U2ZrB4H2 in R-3m, no. 166 by GGA-PBE → total magnetic moment per atom 0.00 Bohr magnetons per atom
LiBe6H13 in P21 by r²SCAN → total magnetic moment per atom 0.00 Bohr magnetons per atom
MgCoH3 in R-3c, no. 167 by r²SCAN → total magnetic moment per atom 0.00 Bohr magnetons per atom
Cr2B2O5 in Cmmm, no. 65 by r2SCAN+U → total magnetic moment per atom 0.00 Bohr magnetons per atom